According to r²SCAN, an H atom (of a hydroxyl; nearest O at 0.991 and 1.75 Å; its O has In at 2.16 Å (which has 6 O), In at 2.27 Å (6 O), In at 2.32 Å (6 O)) at interstitial H (charge -1; as a hydroxyl; nearest metals In at 2.5 Å, In at 2.7 Å, In at 2.7 Å, In at 2.7 Å and In at 2.8 Å) in amorphous InGaO_x (In/Ga = 2/1) (remark: such values missed their lab check, which had only other elements; a learned potential made the glass; metals trap two of the electrons, and in HSE06 such forms are almost never as stable as charge +1; includes a lasting rearrangement of the glass) has a C_Q (e²qQ/h) of ²H of 0.213 MHz and a quadrupole asymmetry parameter η of 0.06. At the rev-vdW-DF2 level, the band of the symmetric C-H stretch of CH3 bonded to C (one mode per cell) at the reacting site before the step O-Ru(EtCp)* + N2H4 → O-Ru(NHNH2)* + EtCpH (earlier: Ru(EtCp)(dmpd) binds at O-H and loses dmpd as Hdmpd; dmpd = 2,4-dimethylpentadienyl) on (101)-oriented alpha-cristobalite SiO2 with 4.9 Q3 Si-OH surface sites per nm² (A_cell = 1.6 nm²) shows a mean bond length ⟨r⟩ of the stretching bonds of 1.102 angstrom.